Calculated properties

| Formula | Space group | Case | Functional | Remark | Result | lab value |
|---|---|---|---|---|---|---|
| HfZrSn2S8 | C2/m | - | DFT (PBEsol) | - | polycrystalline transverse sound velocity 2.317 km s⁻¹; θ_D from elastic constants 269.0 K | - |
| KTaO3 | Pm-3m | - | DFT (PBEsol) | doubtful: two programs disagree under PBEsol | static relative permittivity 494 | static permittivity 239 (cubic, 300 K) |
| NiAs-type ScTe | - | -2% biaxial strain in the (11-20) plane | TPSS | doubtful | Fermi-surface average of v_F 2.894 10⁵ m/s | - |
| TaNbSi2P2 | P4mm | - | DFT (PBEsol) | - | cell length a 3.398 angstrom; cell length c 7.703 angstrom; volumetric mass density 7.317 g/cc; average nearest-neighbor distance ⟨d_NN⟩ 2.535 angstrom | - |
| Mg2Sc6N (magnesium scandium nitride) | Fm-3m | - | LAK | doubtful: it includes the strain energy of another functional's geometry | enthalpy of formation -0.5 eV/atom | - |
| Ag2CuGaF6 | C2/m | - | DFT (PBEsol) | - | enthalpy of formation -1.6 eV/atom | - |
| rhombohedral BaTiO3 | - | +1% uniaxial strain along [11-20] | hybrid DFT (HSE06) | - | calculated band gap 3.7 eV | BaTiO3 (P4mm): band gap 3.3 eV (n-type) |
| Ti3Pd2 | I4/mmm | - | PBEsol+SOC | - | DOS within ~0.2 eV of E_F 1.194 states/eV per atom | - |
| Sr2Zn2In2Al3Ga | C2 | on the lattice of Sr2Zn2In2Cd3Ga | N12 | - | DOS within ~0.2 eV of E_F 0.329 states/eV per atom | - |
| AgCuAl | Cc | - | DFT (r2SCAN) | - | DOS within ~0.2 eV of E_F 0.275 states/eV per atom | - |
| HfV5W2 | I4/mmm | - | DFT (PBEsol) | - | DOS within ~0.2 eV of E_F 1.502 states/eV per atom; Voigt–Reuss–Hill shear modulus 55.04 GPa; polycrystalline Young's modulus (Hill) 151.8 GPa; C11 310.4 GPa; C12 155.5 GPa; C13 158.8 GPa | - |
| HfZrS3Te | Cm | -0.75% biaxial strain in the (100) plane | r²SCAN+D3(BJ) | - | volume 25 Å^3/atom | - |
| BaLaIr2Ge6 (barium lanthanum iridium germanide) | Amm2 | - | DFT (PBEsol) | - | θ_D from elastic constants 302.0 K | - |
| CoPt3Al4 intermetallic | R3 | at 6 GPa | PET-OMat-S (machine-learned potential) | without LO-TO splitting | highest optical phonon frequency at Γ 381 cm^-1 | - |
| CdSnGeZnO4 | Pm | - | DFT (PBEsol) | without LO-TO splitting | highest optical phonon frequency at Γ 590 cm^-1 | - |
| MnTe (manganese telluride) | P63mc | on the lattice of CdTe | hybrid DFT (HSE06) | - | average nearest-neighbor distance ⟨d_NN⟩ 2.840 angstrom; Mn-site bond length averaged over the 4 nearest neighbours 2.843 angstrom | - |
| Si3GeO8 | C2 | - | hybrid DFT (HSE06) | doubtful: it includes the strain energy of another functional's geometry | energy of mixing ΔE_mix (reference states: SiO2 and GeO2, both in space group P41212) 4.967 meV per atom | - |
| Sc3VO4Br4 | Fmm2 | - | LDA (VWN) | - | largest on-site spin moment 1.621 Bohr magnetons | - |
| β-BaZrF6 | - | -1.5% biaxial strain in the (001) plane | DFT (PBEsol) | without LO-TO splitting | highest optical phonon frequency at Γ 553 cm^-1 | - |
| Ba4SbP | P4/mmm | - | hybrid DFT (HSE06) | - | K_0 28 GPa | - |
| Y2NbVO8 | I-4m2 | - | DFT (r2SCAN) | - | volumetric mass density 4.458 g/cc; average nearest-neighbor distance ⟨d_NN⟩ 1.863 angstrom; cell length a 7.188 angstrom; cell length c 6.483 angstrom; mean interatomic distance between vanadium and its 4 nearest neighbouring atoms 1.715 angstrom; mean interatomic distance between niobium and its 4 nearest neighbouring atoms 1.840 angstrom | - |
| Ca4PSbBr2 | P2/m | - | PET-OMAD-S (machine-learned potential) | - | Voigt–Reuss–Hill shear modulus 18.41 GPa; polycrystalline Young's modulus (Hill) 46.49 GPa; Voigt-Reuss-Hill Poisson ratio ν_VRH 0.263; longitudinal sound speed in the polycrystalline material 4.071 km s⁻¹; polycrystalline transverse sound velocity 2.309 km s⁻¹; θ_D from elastic constants 250.4 K | - |
| Y3Sc2InN6 (yttrium scandium indium nitride) | P3m1 | - | PET-OMat-S (machine-learned potential) | - | K_0 163 GPa | - |
| Bi3AsO4F4 | P1 | - | r²SCAN+D3(BJ)-ATM | - | enthalpy of formation -1.8 eV/atom | - |
| RuNi intermetallic | R-3m | - | HISS | - | volume 12 Å^3/atom | - |
| Mg2SeTe | R3m | -1.2% biaxial strain in the (0001) plane | hybrid DFT (HSE06) | - | volume 29 Å^3/atom | - |
| Hg3Ga3S3Te2Se | P31m | - | rVV10 | - | lowest optical-branch frequency at the BZ center (negative for an imaginary mode) -51.72 cm^-1 | - |
| Pt3Ni2Au intermetallic | P4/mmm | at 2.5 GPa | DFT (r2SCAN) | doubtful | volume 14 Å^3/atom | - |
| Cd3HgSb4As4 | R3m | - | rSCAN | doubtful: it includes the strain energy of another functional's geometry | enthalpy of formation 0.1 eV/atom | - |
| Sc3Ru2Si (scandium ruthenium silicide) | P4/mmm | on the lattice of Sc3Ru2Ga | HISS | - | calculated band gap 0.0 eV | - |
| Sn4SSeTe2 | R3m | +3.6% biaxial strain in the (11-20) plane, other dimensions held | revPBE0 | doubtful: the cells may differ in a second way, such as a distortion that only some of them made, so their differences needn't come from the stated change | calculated band gap 1.2 eV | - |
| ZnSiPSb | I212121 | - | mBEEF | - | calculated band gap 1.0 eV | - |